interstitial H in amorphous In-Ga-Zn oxide (In:Ga:Zn = 1:2:1), 171-atom sample no. 2, Fermi level at the conduction band minimum, against ½H2 / HISS (remark: a learned potential made the glass; not checked against measurements; includes a lasting rearrangement of the glass) / formation energy at the most stable site (charge -1, as a hydroxyl beside two trapped electrons): -0.31 eV
TiN/o-Hf₀.₅Zr₀.₅O₂/TiN stack in short circuit ((001)-oriented Pca2_1 film, Ti-terminated (111) electrodes), 8 cation planes thick, ordered alloy, at -2% biaxial strain, rock-salt TiN strained to fit the film, abrupt single-domain model, polarization counted from cubic fluorite / PBEsol with a finer k-mesh on r2SCAN+rVV10 geometries (remark: the same calculation in HSE06 missed its lab check) / electron barrier (interface that the polarization points away from): 0.84 eV / electron barrier (interface that the polarization points toward): 0.52 eV / hole barrier (interface that the polarization points away from): 3.20 eV / hole barrier (interface that the polarization points toward): 3.53 eV
tetragonal-phase ZrO₂ (P42/nmc) with substitutional nitrogen on 3.12% of the anion sublattice and 1.56% of oxygen sites left empty as compensating vacancies, variable-cell relaxation to zero stress, Zr₃₂O₆₁N₂ supercell / PBEsol (remark: the same calculation in r2SCAN+rVV10 missed its lab check) / energy relative to the polar Pca21 phase: 12.4 meV per formula unit
uncovered (0001) face of ruthenium, C atom (bonded to H, N and 2 C; C-N 1.44 Å, C-C 1.52 Å) of intact adsorbed SiH3(NiPr2), coverage = 0.99/nm2 / r2SCAN ΔSCF on r2SCAN+rVV10 geometries (remark: its lab check passed, but had no case like this; at best metastable, as a reacted form is lower) / core-level C 1s binding energy (from the Fermi level, calibrated to one measured line): 285.35 eV
alpha-quartz silica (P3₂21), C_O, charge -1, spin 1/2, about C1 symmetry, nucleus: O with 2 Si at 1.59 to 1.65 Å, 2.82 Å from the atom with the most spin / HSE06 / principal ¹⁷O hyperfine value (smallest in size): -12.0 MHz / principal ¹⁷O hyperfine value (middle in size): -12.2 MHz / principal ¹⁷O hyperfine value (largest in size): -22.6 MHz / core-polarization part of the isotropic ¹⁷O hyperfine coupling: 2.39 MHz
IrAl (Pm-3m), free-standing 2.96 nm thick (110) film, 14 atomic layers / PBEsol + non-self-consistent spin-orbit coupling on rescaled r2SCAN geometries / density of states at the Fermi level: 0.215 states/(eV atom)
monoclinic zirconium dioxide, Coᵢ / r²SCAN (remark: a lower state may be missing) / unpaired electrons (charge +4): 3 / unpaired electrons (charge +3): 2 / unpaired electrons (charge +2): 1 / unpaired electrons (charge 0): 1 / unpaired electrons (charge -1): 0.0 / local moment on the Co atom (charge +4, in its PAW sphere): 2.09 μB
Mo (molybdenum) (Im3̄m), Nᵢ / LAK + defect scattering theory / residual resistivity in the dilute limit: 6.99 μΩ cm per at.%
polar orthorhombic (Pca21) Hf0.5Zr0.5O2 with La on 6.25% of the cation sites and F on 3.12% of the anion sites, stress-free, one quasi-random Hf15Zr15La2O62F2 cell / r2SCAN+rVV10 / effective coordination number of La: 6.9 / mean bond length of La: 2.371 Å / effective coordination number of Hf: 6.7 / mean bond length of Hf: 2.136 Å / effective coordination number of Zr: 6.6 / mean bond length of Zr: 2.145 Å
rutile TiO2 with 2 Ta for Ti and 2 N for O in 8 formula units, lowest arrangement found, stress-free, space group P1 / r2SCAN+rVV10 (remark: not checked against measurements) / share of O in the valence band edge: 0.61 / share of N in the valence band edge: 0.28 / share of Ti in the valence band edge: 0.10 / share of Ti in the conduction band edge: 0.87 / share of Ta in the conduction band edge: 0.09
polar orthorhombic (Pca21) ZrO₂ with 6.25% Si on the cation sites, the dopants filling adjacent cation planes in turn, normal to the b axis, variable-cell relaxation to zero stress, Zr₃₀Si₂O₆₄ supercell / LDA (remark: not checked against measurements) / calculated band gap (counting any defect levels): 3.78 eV
underdense amorphous InGaZnO₄ of density 5.24 g/cm³, O atom (bonded to 1 In and 2 Zn; 3.00 Å from the defect) at an O vacancy (charge +2; the missing O was bonded to 1 In and 2 Ga; nearest metals Ga at 1.9 Å, Ga at 2.0 Å, In at 2.6 Å, In at 3.0 Å and Zn at 3.5 Å) / HSE06 on r2SCAN geometries (remark: such values missed their lab check; a learned potential made the glass) / quadrupole coupling C_Q of ¹⁷O: 5.91 MHz
gaseous Rh(EtCp)2⁻, triplet, anion of: bis(ethylcyclopentadienyl)rhodium / ωB97X-D3(BJ) (remark: a ground state's spin is unsure) / Hirshfeld charge on the Rh atom: 0.28 e / Hirshfeld charge on each ethylcyclopentadienyl ligand: -0.64 e / Hirshfeld spin population on the Rh atom: 1.45 / Hirshfeld spin population on each ethylcyclopentadienyl ligand: 0.28
rupture of the Ge–Si bond of Ge(SiH₃)(OH)₂-SiH₃ (a molecular model of SiGe) on water attack assisted by 1,2-diaminoethane in aqueous medium, plus 3 explicit H2O, etchant conc. 1 M, proceeding associatively / ωB97M-V/SMD//B3LYP-D4 (remark: this method missed its lab check) / electronic energy of the product complex relative to the separated reactants: -66.8 kJ/mol
2H-tungsten diselenide (P6₃/mmc), V_Se, polytype 2H, measured unit-cell dimensions, charge q = 0 / r²SCAN (remark: the vacancy's electrons may be shared out unevenly) / Bader charge of W (mean over 3 atoms 2.5 Å from the defect's centre): 0.92 e / Bader charge of Se (mean over 6 atoms 3.2 Å from the defect's centre): -0.56 e / Bader charge of Se (one atom 3.5 Å from the defect's centre): -0.53 e / Bader charge of Se (mean over 3 atoms 3.7 Å from the defect's centre): -0.54 e / Bader charge of W (mean over 3 atoms 4.1 Å from the defect's centre): 1.08 e / Bader charge of Se (mean over 6 atoms 4.7 Å from the defect's centre): -0.52 e
Ru(0001) (bare) against a-Si₃N₄ terminated by NH₂ at 4.3 per nm² and NH at 4.3 per nm², initial uptake of bis(ethylcyclopentadienyl)ruthenium after the inhibitor (dimethylamino)trimethylsilane (100 Pa; a full layer wherever it stays), p_precursor = 10 Pa / transition-state theory on optB88-vdW//r2SCAN+rVV10 (no better than guessing on published processes) (remark: r2SCAN+rVV10 missed its lab check on sticking probabilities; first steps on ideal surfaces, not a film's selectivity; one patch of a glass that a learned potential made; the slab has a lower form; this approach missed its lab check on selectivity; uptake on Ru(0001) is rough; uptake on Si3N4 is rough) / log10 of the uptake rate on Ru(0001) over that on Si3N4 (150 °C): 17.1 / log10 of the uptake rate on Ru(0001) over that on Si3N4 (250 °C): 13.8 / log10 of the uptake rate on Ru(0001) over that on Si3N4 (350 °C): 11.5
amorphous mixed oxide of indium, gallium and zinc in the atomic proportions 1:1:2, In atom (with a share of the trapped electrons; neighbours O at 2.12, 2.20, 2.35, 2.39 and 2.44 Å; nearest metal In at 2.74 Å; 2.7 Å from the defect) at interstitial H (charge -1; as a hydroxyl; nearest metals Ga at 2.4 Å, In at 2.7 Å, In at 2.8 Å, Zn at 3.0 Å and In at 3.0 Å) / r²SCAN (remark: not checked against measurements; a learned potential made the glass; it may ionize in a larger cell; metals trap two of the electrons, and in HSE06 such forms are almost never as stable as charge +1; includes a lasting rearrangement of the glass; without the cell's charged background, about 0.2 eV higher per unit of positive charge; with the core hole its sign may differ) / initial-state In 1s binding-energy shift (relative to its element's mean in the defect-free film): 0.43 eV / initial-state In 1s binding-energy shift (relative to the same atom without the defect): -0.05 eV
sphalerite-type GaN with Zn and Ti occupying 16.7% and 16.7% of the cation sublattice, respectively, zero pressure, one Ga₃₂Zn₈Ti₈N₄₈ SQS / LDA (remark: not checked against measurements) / energy relative to the wurtzite phase: -3.4 meV per formula unit
diffusion of the B interstitial or interstitialcy along the Σ9 (221)[1-10] symmetric tilt grain boundary in diamond-cubic Si, q = 0 e / r²SCAN (remark: not checked against measurements) / segregation energy from the same defect in bulk Si (negative if bound): -1.03 eV
elementary step WBr₅* + SiI₃* → WBr₄* + SiBrI₃* on Si-terminated tetragonal WSi₂(112) / harmonic transition-state theory on rev-vdW-DF2 (remark: this method missed its lab check on barriers; only an estimate, as no saddle converged) / log10 of the forward rate constant in s⁻¹ (200 °C, per site at unit coverages): 3.9 / log10 of the forward rate constant in s⁻¹ (300 °C, per site at unit coverages): 5.5 / log10 of the forward rate constant in s⁻¹ (400 °C, per site at unit coverages): 6.6
Pd₂Al₃ (P3̄m1), V_Al / RPBE + transition-state theory with r2SCAN vibrations (remark: the same calculation in r2SCAN missed its lab check on diffusion in compounds) / log10 of the defect's own diffusion coefficient in cm²/s at 300 °C (along c): -9.7
Si₀.₅Ge₀.₅(100) with all dimers as OH–Si–Ge–H, alternating in orientation along the row, O atom (in Cl2HMoO2; bonded to Mo, and to Si and Ge of the surface) of reacted MoO2Cl2 (split into Cl2MoO (on Ge and H) and O (on Ge and Si)), coverage = 0.82/nm2 / r2SCAN ΔSCF on r2SCAN+rVV10 geometries (remark: not checked against measurements; one random arrangement of the alloy; other products may be lower) / core-level O 1s binding-energy shift (relative to O bonded to Mo in gaseous MoO2Cl2): -2.68 eV / initial-state part of the O 1s shift (relative to O bonded to Mo in gaseous MoO2Cl2): -0.98 eV / final-state (screening) part of the O 1s shift (relative to O bonded to Mo in gaseous MoO2Cl2): -1.70 eV
non-crystalline Si₃N₄ with 4.3 surface NH₂ and 4.3 surface NH per square nanometer, reaction [C2H3O2]* + Ru(dmpd)2 → dmpd* + [C2H3O2]Ru(dmpd) (Ru(dmpd)2 = bis(2,4-dimethylpentadienyl)ruthenium) at a full inhibitor layer of acetic acid (bound by AcOH + NH2* → C2H3O2* + NH3; 4.3 per nm²), surface cell area 1.16 nm², p = 10 Pa / transition-state theory on optB88-vdW//r2SCAN+rVV10 (remark: not checked against measurements; from a constrained structure, not a true saddle; its edge-sharing tetrahedra may be unusually reactive; one patch of a glass that a learned potential made; the slab has a lower form; with estimated vibrations) / log10 of the rate constant of the reaction from the adsorbed state in s⁻¹ (250 °C): -40.4
the gas-phase dissociative electron attachment e⁻ + Si(NMe2)2(NEtMe) → Si(NMe2)(NEtMe) + NMe2⁻ / r2SCAN-D4//ωB97X-D3(BJ) (remark: not checked against measurements) / thermochemical threshold energy at 0 K: 1.61 eV
In-substituted wurtzite AlN (41.7% cation-site substitution), zero pressure, single Al₂₈In₂₀N₄₈ SQS realization, uniform (no nucleation or domain walls) switching through the layered hexagonal structure / LDA (remark: not checked against measurements) / switching barrier: 329.7 meV per formula unit / energy of the reversed state relative to the start, with the dopants left in place: -1.3 meV per formula unit / spontaneous polarization (half the charge switched along c): 125.6 μC/cm²
wurtzite beryllium oxide (P6₃mc), (Li_Be + B_Be) complex, defect charge 0, Cs point symmetry / HSE06 at r2SCAN's lattice / bond length B-O (the shortest at the defect): 1.453 Å / mean distance from Li to 4 O neighbours (for the defect's Li): 1.815 Å
reaction CH₃C(O)OOH + GeF₃(SiH₃) → CH₃COOH + GeF₃(OSiH₃) in aqueous solution, 1 M in pure H2O, no dissociation, no explicit solvent waters / PBE0-D3(BJ)/SMD//B3LYP-D4 (remark: checked against only a few measurements) / Gibbs energy of reaction at 25 °C: -385.4 kJ/mol
clean Ru(0001) compared with amorphous SiO₂ with an OH density of 4.1 nm⁻², initial uptake of RuO4 after the inhibitor 1,2,4-triazole (100 Pa; a layer with a one-molecule gap in each cell wherever it stays), p_precursor = 10 Pa / transition-state theory on r2SCAN+rVV10 (no better than guessing on published processes) (remark: this method missed its lab check on sticking probabilities; first steps on ideal surfaces, not a film's selectivity; one patch of a glass that a learned potential made; the limits are for a further step that takes 1 s or no time; the slab has a lower form; this approach missed its lab check on selectivity; uptake on Ru(0001) may be too high) / lower limit of log10 of the uptake rate on Ru(0001) over that on SiO2 (150 °C): 11.3 / lower limit of log10 of the uptake rate on Ru(0001) over that on SiO2 (250 °C): 10.0 / lower limit of log10 of the uptake rate on Ru(0001) over that on SiO2 (350 °C): 9.1 / upper limit of log10 of the uptake rate on Ru(0001) over that on SiO2 (150 °C): 23.4 / upper limit of log10 of the uptake rate on Ru(0001) over that on SiO2 (250 °C): 22.0 / upper limit of log10 of the uptake rate on Ru(0001) over that on SiO2 (350 °C): 21.1
reaction Ru(dmbd)(CO)3(g) + 6 Al(CH3)3(g) → RuAl6(s) + dmbd(g) + 3 CO(g) + 18 CH3(g), dmbd: 2,3-dimethylbutadiene / ωB97M(2) with measured sublimation enthalpies and rev-vdW-DF2's formation energy of the solid (remark: the same calculation in ωB97M-V missed its lab check) / reaction enthalpy at 298 K: 31.85 eV
clean (100) surface of TiN, F atom (bonded to Hf, and to Ti of the surface; one of 4 alike) of intact adsorbed HfF4, coverage = 0.86/nm2 / r2SCAN+rVV10 / bond length F-Hf: 2.01 Å / bond length F-Ti (to the surface): 2.22 Å / height above the adsorbate-free surface's top heavy atom: 2.1 Å
(0001)-oriented wurtzite-phase ZnO, surface-hydroxylated to 5.6 bridging OH groups/nm², S atom (in CH3O3S; bonded to 3 O and C) of the adsorbed product of the step OH* + MeSO3H → O3SMe* + H2O, coverage = 0.92/nm2 / r2SCAN+rVV10 (remark: the slab has an unscreened polarization field; the product may have lower forms) / bond length S-O: 1.47 Å / bond length S-C: 1.76 Å / height above the adsorbate-free surface's top heavy atom: 1.1 Å
antiparallel PtSe₂-on-HfSe₂ bilayer along the AbC AcB → AbC BaC sliding path, stacking listed bottom to top, anions in uppercase, layers strained to a common in-plane lattice constant / r2SCAN+rVV10 (remark: not checked against measurements) / lattice constant: 3.716 Å / biaxial strain of the HfSe2 layer: -0.86 % / biaxial strain of the PtSe2 layer: 0.78 % / change in the electrostatic potential step (vacuum above minus below): -131.9 mV / switchable 2D polarization (half the magnitude of the change in the vertical dipole per area): 0.584 pC/m / interlayer binding energy (in AbC AcB stacking): 18.44 meV/Å²